- Mg2MnBr6 (P-31m, No. 162): r²SCAN+U+rVV10 magnetic moment 0.0 μB/atom
- Sr3CuFe2O8 (Pmmm, No. 47): DFT (r2SCAN) magnetic moment 0.0 μB/atom